crystal, space group, case, method, remark, result
LiSrN, "P4_2/mmc, tetragonal", free holes, r2SCAN + SOC, "The undoped crystal's own electrons and holes change the coefficient by 10 μV/K or more up to 10¹⁸ per cm³ at 600 K and up to 10¹⁹ at 900 K, and the second set's often at heavier doping and lower temperature too. Those values, of which some even have their sign reversed, hang on the gap, and on giving electrons and holes the same relaxation time. r2SCAN usually makes a gap too narrow. HSE06 gives these bands a gap of 1.14 eV", highest power factor normalised by the relaxation time at 300 K 6.4 ×10¹⁰ W/(m K² s); highest power factor normalised by the relaxation time at 600 K 16 ×10¹⁰ W/(m K² s); highest power factor normalised by the relaxation time at 900 K 27 ×10¹⁰ W/(m K² s)
Li7NbO6, "R3, rhombohedral", electron carriers, r2SCAN + SOC, "The electrons are so heavy that they may hop rather than move in bands, which the calculation assumes", highest power factor normalised by the relaxation time at 300 K 18 ×10¹⁰ W/(m K² s); highest power factor normalised by the relaxation time at 600 K 22 ×10¹⁰ W/(m K² s); highest power factor normalised by the relaxation time at 900 K 21 ×10¹⁰ W/(m K² s)
AgAuAl2O4, "P-6m2, hexagonal", electron carriers, HSE06 + SOC, -, highest power factor normalised by the relaxation time at 300 K 4.4 ×10¹⁰ W/(m K² s); highest power factor normalised by the relaxation time at 600 K 12 ×10¹⁰ W/(m K² s); highest power factor normalised by the relaxation time at 900 K 19 ×10¹⁰ W/(m K² s)
Li4Ca3Si2N6, "C2/m, monoclinic", free holes, HSE06 + SOC, -, highest power factor normalised by the relaxation time at 300 K 13 ×10¹⁰ W/(m K² s); highest power factor normalised by the relaxation time at 600 K 29 ×10¹⁰ W/(m K² s); highest power factor normalised by the relaxation time at 900 K 39 ×10¹⁰ W/(m K² s)
YCuOSe, "P4/nmm, tetragonal", electron carriers, HSE06 + SOC, -, highest power factor normalised by the relaxation time at 300 K 2.2 ×10¹⁰ W/(m K² s); highest power factor normalised by the relaxation time at 600 K 14 ×10¹⁰ W/(m K² s); highest power factor normalised by the relaxation time at 900 K 39 ×10¹⁰ W/(m K² s)
Mg2GaPN4, "Pmn2_1, orthorhombic", electron carriers, r2SCAN + SOC, -, highest power factor normalised by the relaxation time at 300 K 2.5 ×10¹⁰ W/(m K² s); highest power factor normalised by the relaxation time at 600 K 6.8 ×10¹⁰ W/(m K² s); highest power factor normalised by the relaxation time at 900 K 12 ×10¹⁰ W/(m K² s)
BaMg2(AsO4)2, "R-3, rhombohedral", electron carriers, HSE06 + SOC, -, highest power factor normalised by the relaxation time at 300 K 2.7 ×10¹⁰ W/(m K² s); highest power factor normalised by the relaxation time at 600 K 7.5 ×10¹⁰ W/(m K² s); highest power factor normalised by the relaxation time at 900 K 13 ×10¹⁰ W/(m K² s)
wolframite-type InNbO4, -, electron carriers, r2SCAN + SOC, -, highest power factor normalised by the relaxation time at 300 K 19 ×10¹⁰ W/(m K² s); highest power factor normalised by the relaxation time at 600 K 36 ×10¹⁰ W/(m K² s); highest power factor normalised by the relaxation time at 900 K 46 ×10¹⁰ W/(m K² s)
RbC2N7O6, "P-1, triclinic", electron carriers, HSE06 + SOC, "The electrons are so heavy that they may hop rather than move in bands, which the calculation assumes", highest power factor normalised by the relaxation time at 300 K 3.1 ×10¹⁰ W/(m K² s); highest power factor normalised by the relaxation time at 600 K 3.4 ×10¹⁰ W/(m K² s); highest power factor normalised by the relaxation time at 900 K 3.7 ×10¹⁰ W/(m K² s)
TiO(SO4), "C2/c, monoclinic", electron carriers, HSE06 + SOC, -, highest power factor normalised by the relaxation time at 300 K 19 ×10¹⁰ W/(m K² s); highest power factor normalised by the relaxation time at 600 K 29 ×10¹⁰ W/(m K² s); highest power factor normalised by the relaxation time at 900 K 30 ×10¹⁰ W/(m K² s)
Cd2Sn2Sb3P, "C2, monoclinic", electron carriers, HSE06 + SOC, -, "max. power factor/τ (Seebeck magnitude ≥ 100 μV/K, T = 300 K) 0.65 ×10¹⁰ W/(m K² s); max. power factor/τ (Seebeck magnitude ≥ 100 μV/K, T = 600 K) 1.9 ×10¹⁰ W/(m K² s)"
Au3GeP7, "P2_1/m, monoclinic", free holes, r2SCAN + SOC, "The undoped crystal's own electrons and holes change the coefficient by 10 μV/K or more up to 10²⁰ per cm³ at 300 K, up to 10²¹ at 600 K and up to 10²¹ at 900 K, and the second set's often at heavier doping and lower temperature too. Those values hang on the overlap, and on giving electrons and holes the same relaxation time. r2SCAN can close a real gap. HSE06 gives these bands no gap", highest power factor normalised by the relaxation time at 300 K 2.7 ×10¹⁰ W/(m K² s); highest power factor normalised by the relaxation time at 600 K 8.2 ×10¹⁰ W/(m K² s); highest power factor normalised by the relaxation time at 900 K 12 ×10¹⁰ W/(m K² s)
AgZnVO4, "I-4, tetragonal", free holes, HSE06 + SOC, "The holes are so heavy that they may hop rather than move in bands, which the calculation assumes", highest power factor normalised by the relaxation time at 300 K 24 ×10¹⁰ W/(m K² s); highest power factor normalised by the relaxation time at 600 K 30 ×10¹⁰ W/(m K² s); highest power factor normalised by the relaxation time at 900 K 31 ×10¹⁰ W/(m K² s)
Bi3NbO7, "P-1, triclinic", electron carriers, r2SCAN + SOC, -, highest power factor normalised by the relaxation time at 300 K 14 ×10¹⁰ W/(m K² s); highest power factor normalised by the relaxation time at 600 K 16 ×10¹⁰ W/(m K² s); highest power factor normalised by the relaxation time at 900 K 16 ×10¹⁰ W/(m K² s)
rhombohedral Bi2Se3, "R-3m, rhombohedral", electron carriers, r2SCAN + SOC, "The undoped crystal's own electrons and holes change the coefficient by 10 μV/K or more up to 10¹⁸ per cm³ at 300 K, up to 10¹⁹ at 600 K and up to 10¹⁹ at 900 K, and the second set's often at heavier doping and lower temperature too. Those values hang on the gap, and on giving electrons and holes the same relaxation time. r2SCAN usually makes a gap too narrow. HSE06 gives these bands a gap of 0.09 eV", highest power factor normalised by the relaxation time at 300 K 2.1 ×10¹⁰ W/(m K² s); highest power factor normalised by the relaxation time at 600 K 6.8 ×10¹⁰ W/(m K² s); highest power factor normalised by the relaxation time at 900 K 12 ×10¹⁰ W/(m K² s)
3R-ZrCl2, -, free holes, r2SCAN + SOC, "The undoped crystal's own electrons and holes change the coefficient by 10 μV/K or more up to 10¹⁸ per cm³ at 900 K, and the second set's often at heavier doping and lower temperature too. Those values hang on the gap, and on giving electrons and holes the same relaxation time. r2SCAN usually makes a gap too narrow. HSE06 gives these bands a gap of 1.36 eV", highest power factor normalised by the relaxation time at 300 K 16 ×10¹⁰ W/(m K² s); highest power factor normalised by the relaxation time at 600 K 32 ×10¹⁰ W/(m K² s); highest power factor normalised by the relaxation time at 900 K 47 ×10¹⁰ W/(m K² s)